{"formula": "clausthalite (lead selenide)", "xc": "GW (G₀W₀@LDA)", "computed smallest direct gap [eV]": 0.294, "lab value": "smallest direct gap 0.29 eV (rocksalt, 300 K)"}
{"formula": "PtHfS2Te2", "case": "2D sheet, εyy = +3%, other strain components zero, y in-plane and ⊥ shortest lattice vector", "xc": "GGA-PBEsol", "remark": "doubtful", "shortest distance from Te to its first shell of neighbours [Å]": 2.633}
{"formula": "ZnPt", "sg": "P4/mmm", "case": "lattice fixed to that of NiZn", "xc": "PET-OMAD-S (machine-learned potential)", "bulk modulus [GPa]": 503}
{"formula": "Pd3As", "sg": "I-4", "case": "-1% equibiaxial strain in (001)", "xc": "r²SCAN", "volume [Å³/atom]": 15.3}
{"formula": "ReSnSe4", "sg": "P-6m2", "xc": "GGA-PBEsol", "density of states within about 0.2 eV of the Fermi level [states/eV per atom]": 0.578}
{"formula": "C15 Zn2Hf", "xc": "r²SCAN", "Poisson's ratio (Hill average)": 0.267, "longitudinal speed of sound in a polycrystal [km/s]": 4.470, "transverse speed of sound in a polycrystal [km/s]": 2.519, "elastic Debye temperature [K]": 330.5, "lab value": "Debye temperature 289 K (cubic Laves phase, MgCu2 type, polycrystal, calorimetric, at 0 K, zero field)"}
{"formula": "Li3Co3RuO8", "sg": "R-3m", "xc": "PBE+U", "largest spin moment on one atom [μB]": 1.440}
{"formula": "yuanjiangite (SnAu)", "xc": "GGA-PBEsol", "density of states within about 0.2 eV of the Fermi level [states/eV per atom]": 0.335, "mean Fermi velocity [10⁵ m/s]": 11.28}
{"formula": "ordered Ga0.5Al0.5P", "sg": "P-4m2", "xc": "GGA-PBE", "lowest optical phonon at the zone centre (negative if imaginary) [cm⁻¹]": 122.8, "mean electronic relative permittivity": 9.336, "long-wavelength refractive index (mean over directions)": 3.055}
{"formula": "InScYN3", "sg": "P3m1", "xc": "rSCAN", "computed smallest direct gap [eV]": 2.445}
{"formula": "AlSc3Y2N6", "sg": "P3m1", "case": "+1% equibiaxial strain in (0001)", "xc": "DFT-LDA", "lattice constant a [Å]": 3.227, "lattice constant c [Å]": 15.49, "density [g/cm³]": 5.038, "mean distance to the nearest neighbour [Å]": 2.250, "shortest distance from N to its first shell of neighbours [Å]": 2.157, "longest distance from N to its first shell of neighbours [Å]": 2.357}
{"formula": "In3P2As", "sg": "Pmm2", "case": "+2% (001) biaxial strain, out-of-plane dimension fixed", "xc": "r²SCAN", "energy relative to the unstrained cell [meV/atom]": 9.159, "mean in-plane stress, positive in tension [GPa]": 2.645}
{"formula": "V3Ti5Si8", "sg": "Cmmm", "case": "+3% strain along the [001] axis, no transverse cell relaxation", "xc": "r²SCAN", "mean distance to the nearest neighbour [Å]": 2.573, "shortest distance from Si to its first shell of neighbours [Å]": 2.546, "longest distance from Si to its first shell of neighbours [Å]": 2.881}
{"formula": "NiCo8W2Ta", "sg": "Pmm2", "xc": "GGA-PBE", "volume [Å³/atom]": 11.8}
{"formula": "GaB2P3", "sg": "P3m1", "xc": "GGA-PBEsol", "density of states within about 0.4 eV of the Fermi level [states/eV per atom]": 0.087}
{"formula": "bilayer Ruddlesden-Popper Mo2Sr3O7", "case": "+2% (001) biaxial strain, out-of-plane dimension fixed", "xc": "GGA-PBE", "mean distance to the nearest neighbour [Å]": 2.165, "shortest distance from Sr to its first shell of neighbours [Å]": 2.482, "longest distance from Sr to its first shell of neighbours [Å]": 2.891}